| Formula | System | Method | Remark | Surface energy [J/m²] |
|---|---|---|---|---|
| (110) surface of zinc blende (F-43m) ZnO | Δμ_H2O = -1.0 eV relative to a free H2O molecule at 0 K, lowest-energy termination found | r2SCAN+rVV10 | this method missed its lab check | 0.94 |